DFT results

Within transition-state theory on r²SCAN+rVV10 (no better than guessing on published processes), the initial uptake of Mo(CO)6 after the inhibitor 1,3-dimethylimidazol-2-ylidene (100 Pa; a layer with a one-molecule gap in each cell wherever it stays) on bare Mo(110) versus amorphous Si3N4 with 4.3 NH2 and 4.3 NH per nm² (precursor at 10 Pa) (remark: this method missed its lab check on sticking probabilities; first steps on ideal surfaces, not a film's selectivity; one patch of a glass that a learned potential made; the slab has a lower form; this approach missed its lab check on selectivity; uptake on Mo(110) is rough) is found to have a base-10 logarithm of the uptake rate on Mo(110) relative to Si3N4 at 150 °C of 11.8, a base-10 logarithm of the uptake rate on Mo(110) relative to Si3N4 at 250 °C of 10.3 and a base-10 logarithm of the uptake rate on Mo(110) relative to Si3N4 at 350 °C of 9.3.